DFT results

We ran TPSS on TlNiInF6 [P312] (on the lattice of TlNiGaF6) and found that its net magnetization is 0.22 μB/atom.

When Mg₂HfZrIr₂Ga₂ [P4̄m2] is calculated with revTPSS, the density of states within about 0.2 eV of the Fermi energy is 0.415 states/eV per atom.

When B2 CsBr ((110) plane strained biaxially by -2.4%, remaining dimensions unchanged) is calculated with vdW-DF2, the energy difference ΔE with respect to the unstrained lattice is 6.263 meV atom⁻¹ and the half-trace of the in-plane stress tensor (compression negative) is -1.046 GPa.

When C₆H₁₂Se₂ [P1̄] (at 0.5 GPa) is calculated with rVV10, the mean atomic volume is 9.9 Å³/atom.

When Zr₂TiPtSe₈ [P2/m] (at 3 GPa) is calculated with HSE06+D3(BJ), the density of states within about 0.4 eV of the Fermi energy is 0.072 states/eV per atom.

We ran PET-OMat-S (machine-learned potential) on GaBiTe [Pnma] (remark: doubtful: it relaxed to a cell whose proportions differ from the given one's by over 8%) and found that its enthalpy of formation is -0.20 eV atom⁻¹.

When Mg₃Zn₃Se₅Te [P3m1] is calculated with DFT-HSE06, the computed VBM–CBM gap is 1.73 eV.

We ran M05-2X on RhSnTe [P2₁/c] and found that its computed minimum direct band gap is 2.713 eV.

We ran EAM (force field) on L10 PdAu [P4/mmm] and found that its mean atomic volume is 15.8 Å³/atom.

When LiHg₂InSe₂S₂ [P4̄] (biaxially strained by -1% in the (001) plane) is calculated with DFT-PBEsol, the average electron effective mass is 0.10 m₀.

When KCdPS₄ [I4̄] is calculated with DFT-PBEsol, the computed minimum direct band gap is 3.024 eV.

When BaCa₂Cu₂Si₂ [R3̄m] is calculated with MACE-MPA-0 (machine-learned potential), the C44 is 11.81 GPa, the Poisson's ratio (Voigt–Reuss–Hill average) is 0.223, the speed of sound (longitudinal, polycrystalline) is 3.728 km s⁻¹, the S-wave velocity of the polycrystalline material is 2.227 km s⁻¹ and the elastic-constant Debye temperature TD is 245.1 K.